First-principles data

LDA run on delta-AlLiO₂, (110) facet, slab thickness = 5.5 Å finished: IP = 6.3 eV
MGGAC run on InBN2 (I-42d), (110) surface, 4.8 Å film finished: IP = 4.8 eV
LDA run on BeO (P6₃/m), (0001) facet, slab thickness = 8.3 Å finished: IP = 7.7 eV
rSCAN run on AlP (P4₂/mnm), (001) facet, slab thickness = 15.6 Å finished: IP = 5.9 eV
LDA run on AsO₅Ta, (100) thin film, ~10 Å thick, indexed on the ordered crystal's axes, outermost O replaced by S finished: IP = 6.4 eV
BLYP run on Ge₂SeTe (R3m), (112̄0) facet, slab thickness = 8.2 Å finished: IP = 4.6 eV
TASK run on Sc2Se3 (R-3m), sheet, 1 layer finished: IP = 6.9 eV
HSEsol run on CsMgTlTe2 (C2/m), (010) surface, 7.0 Å film finished: IP = 4.5 eV
HISS run on In4AlSb5 (I-4m2), (100) surface, 6.9 Å film finished: IP = 5.2 eV
HSE06 run on BaHgKSb (F4̄3m), (110) facet, slab thickness = 5.8 Å finished: IP = 3.3 eV
r²SCAN+D3(BJ) run on CuC₄N₂H₄Cl₂ (C2/m), 2D slab, layer count 3 finished: IP = 5.9 eV
PBEsol run on BrF₆HgP, 2D slab (remark: doubtful) finished: IP = 9.9 eV
HSE06 run on KOTl (C2/m), (010) facet, slab thickness = 3.6 Å finished: IP = 4.6 eV
LDA run on Re₂SSeTe₂ (P1̄), 2D slab, layer count 3 finished: IP = 5.1 eV
r2SCAN run on Pb4SnSSe4 (I4/m), (100) surface, 9.5 Å film finished: IP = 4.7 eV
HSE03 run on As₄GaIn₄N (I4̄), (100) facet, slab thickness = 18.2 Å finished: IP = 5.2 eV